According to LC-ωPBE-D3(BJ)/SMD//B3LYP-D4, the wet-etch step in which aqueous OH⁻ breaks the In-P bond of the InP cluster model InCl₂(H₂O)-PH₂ (explicit solvation by 3 extra waters, 1 molar etchant, hydrolytic mechanism) (remark: this method missed its lab check; includes the metal's uptake of water; the metal may hold too few waters) has a relative free energy of the product complex (PC) at 25 °C, with the sum of the isolated reactants set to zero of -16.0 kJ mol⁻¹.
According to ωB97M-V/C-PCM//B3LYP-D4, the aqueous cleavage of the Ga-O bond of Ga(OH)2(H2O)-OSi(OH)3 (a cluster model of a silicate of Ga) by HF with H3O⁺ (3 further explicit waters, etchant at 1 mol/L, its parts already together, a path on which the metal first binds the new group) (remark: this method missed its lab check; includes the metal's uptake of water; the metal may hold too few waters; forms with a further bridge, which can be much lower, were left out) has a relative free energy of the product complex (PC) at 25 °C, with the sum of the isolated reactants set to zero of -51.8 kJ mol⁻¹.
At the ωB97M-V/C-PCM//B3LYP-D4 level, H₃PO₄-mediated Al–As bond scission in the AlAs model cluster AlCl₂(H₂O)-AsH₂ in water (microsolvated by 3 extra waters, 1 mol/L etchant, metal binds the entering ligand first) (remark: this method missed its lab check; includes the metal's uptake of water; the metal may hold too few waters) shows a relative free energy of the product complex (PC) at 25 °C, with the sum of the isolated reactants set to zero of -122.6 kJ mol⁻¹.
According to ωB97M-V/SMD//B3LYP-D4, Si-N bond breaking by aqueous NH₄⁺/HF₂⁻ etchant in the Si nitride model cluster Si(NH₂)₂(OH)-N(SiH₃)₂ (associative reaction path, 1 M etchant as a preformed complex, 3 added explicit waters) (remark: this method missed its lab check) has a relative free energy of the product complex (PC) at 25 °C, with the sum of the isolated reactants set to zero of -58.7 kJ mol⁻¹.
At the ωB97M-V/SMD//B3LYP-D4 level, the O–O-preserving pathway for Ta–N cleavage by H₂O₂(aq) in a TaO(OH)₂-NHTaO(OH)₂ cluster representing the oxidized surface of tantalum nitride (microsolvated by 3 extra waters, 1 mol/L etchant, metal binds the entering ligand first) (remark: this method missed its lab check; includes the metal's uptake of water; the metal may hold too few waters; forms with a further bridge, which can be much lower, were left out) shows a relative free energy of the product complex (PC) at 25 °C, with the sum of the isolated reactants set to zero of -193.7 kJ mol⁻¹.
At the PBE0-D3(BJ)/SMD//B3LYP-D4 level, the aqueous cleavage of the Ga-Sb bond of Ga(OH)2(H2O)-SbH2 (a cluster model of GaSb) by HBr (3 further explicit waters, etchant at 1 mol/L, its parts already together, a path on which the metal first binds the new group) (remark: this method missed its lab check; includes the metal's uptake of water; the metal may hold too few waters) shows a relative free energy of the product complex (PC) at 25 °C, with the sum of the isolated reactants set to zero of -19.1 kJ mol⁻¹.
According to DLPNO-CCSD(T)/CBS//B3LYP-D4 plus ωB97M-V/SMD solvation, the Si–Si bond-breaking reaction of NH₄⁺/F⁻ with SiH(SiH₃)(OH)-SiH₃, a cluster model for silicon, in water (associative reaction path, 1 M etchant as a preformed complex, 3 added explicit waters) (remark: this method missed its lab check) has a relative free energy of the product complex (PC) at 25 °C, with the sum of the isolated reactants set to zero of -71.0 kJ mol⁻¹.
At the PBE0-D3(BJ)/SMD//B3LYP-D4 level, the aqueous cleavage of the Si-O bond of Si(OH)3-OAs(OH)2 (a cluster model of arsenic-doped oxide) by HF with HCl (associative reaction path, 1 M etchant as a preformed complex, 3 added explicit waters) (remark: this method missed its lab check) shows a relative free energy of the product complex (PC) at 25 °C, with the sum of the isolated reactants set to zero of -15.6 kJ mol⁻¹.
At the LC-ωPBE-D3(BJ)/SMD//B3LYP-D4 level, the aqueous cleavage of the Si-N bond of SiCl(OH)2-NHSiH3 (a cluster model of nitride with leftover Cl) by water (helped by NH3) (1 M etchant, 3 more waters treated explicitly, associative channel) (remark: this method missed its lab check) shows a relative free energy of the product complex (PC) at 25 °C, with the sum of the isolated reactants set to zero of -24.2 kJ mol⁻¹.
According to LC-ωPBE-D3(BJ)/SMD//B3LYP-D4, the aqueous reaction Sc(OH)₂(H₂O)-OSi(OH)₃ + H₃PO₄ (Sc–O cleavage, Sc silicate cluster model) (microsolvated by 3 extra waters, 1 mol/L etchant, metal binds the entering ligand first) (remark: this method missed its lab check; includes the metal's uptake of water; the metal may hold too few waters; forms with a further bridge, which can be much lower, were left out) has a relative free energy of the product complex (PC) at 25 °C, with the sum of the isolated reactants set to zero of -84.8 kJ mol⁻¹.
At the r2SCAN-D4/SMD//B3LYP-D4 level, the aqueous cleavage of the Y-O bond of Y(OH)2(H2O)-OSi(OH)3 (a cluster model of a silicate of Y) by H3PO4 (3 further explicit waters, etchant at 1 mol/L, a path on which the metal first binds the new group) (remark: this method missed its lab check; includes the metal's uptake of water; the metal may hold too few waters; forms with a further bridge, which can be much lower, were left out) shows a relative free energy of the product complex (PC) at 25 °C, with the sum of the isolated reactants set to zero of -129.4 kJ mol⁻¹.
According to ωB97M-V/SMD//B3LYP-D4, the aqueous cleavage of the In-As bond of In(OH)2(H2O)-AsH2 (a cluster model of InAs) by HF (3 further explicit waters, etchant at 1 mol/L, a path on which the metal first binds the new group) (remark: this method missed its lab check; includes the metal's uptake of water; the metal may hold too few waters) has a relative free energy of the product complex (PC) at 25 °C, with the sum of the isolated reactants set to zero of 12.2 kJ mol⁻¹.